DFT results

rhombohedral SnGeO3 (space group R-3) by HSE06+D3 → formation energy -1.60 eV/atom
crystal of SnSe with sodium doping of 10^19.9 per cm³, thermally annealed at 275 °C following 700 °C growth at anion share 1 under hydrogen at 10^−2.5 bar by r2SCAN → log10 of the holes per cm³ 20.43, acceptor level 0.00104 eV, log10 of the compensating charge per cm³ 16, supersaturation -0.245 eV
cubic InNi4Nd (space group F-43m) by r²SCAN (remark: 4f moments left out) → net magnetic moment 0.00 μB/atom
monoclinic ThNa2Te3 (space group C2/m) by HSE → calculated least direct gap 2.28 eV
tetragonal Zr2BaTeS3 (space group I4/mmm), (001) face by r2SCAN+rVV10 → surface energy 0.31 J/m2
orthorhombic PbSe (space group Cmcm) by r2SCAN+rVV10 → net magnetic moment 0.00 μB/atom
TlAlF6 (space group R-3) by r2SCAN+rVV10 → density 5.85 g/cm³, energy above competing phases 36 meV/atom, cohesive energy 4.38 eV/atom
orthorhombic CdTlNaF6 (space group Imm2) by r²SCAN → density 6.44 g/cm³, energy above competing phases 3 meV/atom, cohesive energy 3.45 eV/atom